Task: estimate the r2SCANh result for Ag16Ga8AlB7O32 (space group I-4).
Answer: volume 11.4 Å³ per atom

Q: What does r2SCAN+U give for Ba$_6$Mg$_2$CrTaMo$_2$O$_{18}$ (space group Immm)?
A: The largest atomic moment is 2.42 μB, the magnetisation is 0.00 T and the lead of parallel spins over the best other order is -7 meV per magnetic atom.

Q: What does r2SCAN+rVV10 give for Pb$_2$CdS$_3$ (space group C2/m)?
A: The formation energy is -0.68 eV per atom.

Task: estimate the r2SCAN+U result for the (130) surface plane of GeMoO$_4$ (space group Cmmm).
Answer: surface energy 1.32 J/m²

Task: estimate the r²SCAN result for NaBTeO5 (space group C2/c).
Answer: density 4.93 g/cm³, energy above competing phases 59 meV/atom and cohesive energy 4.66 eV/atom

Q: What does r²SCAN give for the (10-14) surface of SmMoN3 (space group R3c) (remark: may be polar)?
A: The surface energy is 2.17 J/m².

Task: estimate the r²SCAN result for iota-phase Ce$_7$O$_{12}$ (remark: the magnetic order is undecided).
Answer: net magnetic moment 0.21 μB per atom

Q: What does HSEsol give for Cu16Zn8InSn7HTe7Se24 (space group Cm)?
A: The net magnetic moment is 0.00 μB per atom.

Q: What does GGA-PBEsol give for Hf3Zr2TiC4N2 (space group Pmma)?
A: The shear modulus is 187 GPa and the Young's modulus is 451 GPa.

Q: What does r²SCAN give for CdIn$_3$GeN$_5$ (space group C222$_1$)?
A: The net magnetic moment is 0.00 μB per atom.

Task: estimate the HSE result for Hg$_{36}$O$_{35}$(O$_3$) (space group P1).
Answer: volume 18.5 Å³ per atom

Q: What does r2SCANh give for rhombohedral BiAlO$_3$ (space group R3c)?
A: The volume is 11.1 Å³ per atom.

Q: What does r2SCAN+rVV10 give for BaTaNiSe$_3$ (space group Cmcm)?
A: The density is 7.74 g/cm³, the energy above competing phases is 167 meV/atom, the cohesive energy is 5.05 eV/atom and the states at Fermi level is 0.18 per eV per atom.

Q: What does r²SCAN give for Pb$_4$ZnBeSi$_4$O$_{14}$ (space group P$\bar{4}$)?
A: The theoretical band gap is 3.52 eV.

Task: estimate the HSE result for MoGaAl (space group P3$_2$12).
Answer: theoretical band gap 0.00 eV

Q: What does r2SCAN+D4 give for Bi$_2$Pt$_3$Te$_4$ (space group P$\bar{3}$m1)?
A: The formation energy is -0.38 eV per atom.